DFT results

amorphous indium zinc oxide with an atomic In:Zn ratio of 2:1, H atom (neighbours In at 1.81 Å (which has 5 O), Zn at 2.19 Å (4 O); nearest O at 2.47 and 2.59 Å) at interstitial H (charge -1; as H on metal; nearest metals In at 1.8 Å, Zn at 2.2 Å, Zn at 2.5 Å, In at 2.7 Å and In at 3.0 Å) by HSE06 on r²SCAN geometries (remark: such values missed their lab check, which had only other elements; a learned potential made the glass; usually not the lowest form at this charge; includes a lasting rearrangement of the glass) => electric quadrupole coupling constant C_Q of the ²H nucleus 0.049 MHz, asymmetry parameter η of the electric field gradient tensor 0.02
the first transition state in the aqueous cleavage of the Si-H bond of Si(SiH3)3-H (a cluster model of silicon) by F⁻, 1 further explicit water, etchant at 1 mol/L, associative path; at this point: Si-F forms by ωB97M-V/SMD//B3LYP-D4 => Si–H(leaving group) Wiberg bond index 0.93, intrinsic atomic orbital partial charge on the central silicon atom 0.23 e, IAO atomic charge on the departing H atom -0.13 e, forming-bond Si–F Wiberg index 0.16
F–H bond cleavage in adsorbed HF, leaving F* and H*, on CoSi₂(110) with mixed Co/Si termination by harmonic transition-state theory on RPBE//rev-vdW-DF2 => log10(kf/s⁻¹) at 200 °C 6.8, log10(kf/s⁻¹) at 300 °C 7.6, log10(kf/s⁻¹) at 400 °C 8.1, log10 of the backward rate constant in site⁻¹ s⁻¹ at 300 °C and unit coverages -0.2, base-10 logarithm of the reactive sticking coefficient at 300 °C -6.0
clean W(110), C atom (in C2H6N; bonded to 3 H and N; one of 2 alike) of the adsorbed product of the step Ta(NMe2)5 → Ta(NMe2)4* + NMe2*, coverage 0.88 per nm² by RPBE ΔSCF on r²SCAN+rVV10 geometries (remark: its lab check passed, but had no case like this; the product may have lower forms) => C 1s binding energy (referenced to the Fermi level, calibrated to one measured line) 285.52 eV
the gas-phase ligand exchange RhCl(CO)2 + Ga(CH3)3 → Rh(CH3)(CO)2 + Ga(CH3)2Cl by collision-limit rate theory on r²SCAN-D4//ωB97X-D3(BJ) (remark: not checked against measurements; no saddle was found, and the real rate may be far lower; the pair may be trapped as a complex) => upper limit to log₁₀ k at 100 °C (high-pressure limit, k in cm³ molecule⁻¹ s⁻¹) -9.6, upper limit to log₁₀ k at 200 °C (high-pressure limit, k in cm³ molecule⁻¹ s⁻¹) -9.5, upper limit to log₁₀ k at 300 °C (high-pressure limit, k in cm³ molecule⁻¹ s⁻¹) -9.5, upper limit to log₁₀ k at 400 °C (high-pressure limit, k in cm³ molecule⁻¹ s⁻¹) -9.5
gas-phase dissociative ionization e⁻ + Y(OH)(OiPr)2 → Y(OH)(OiPr)⁺ + OiPr + 2 e⁻ by B2GP-PLYP-D3(BJ)//ωB97X-D3(BJ) (remark: not checked against measurements) => thermochemical threshold at 0 K 10.34 eV
N on C's site near the interface of SiO2 on the polar faces of 4H-SiC, 3.9 Å into the 4H-SiC from interface 1, the Si face, (0001), of 4H-SiC against SiO2 by HISS (remark: one site in one model; shallow levels aren't counted) => most stable defect charge state at the valence-band edge of 4H-SiC 1 e, most stable charge state when EF lies at the CBM of 4H-SiC -1 e
m-phase HfO₂ (P21/c) containing barium at 6.25% and tantalum at 12.5% of all cations, stress-free, one quasi-random Hf26Ta4Ba2O64 cell by HSE06 hybrid DFT (remark: not checked against measurements) => shortest cell edge in the pseudocubic setting 5.149 Å, second-longest pseudocubic lattice parameter 5.200 Å, longest pseudocubic lattice constant 5.417 Å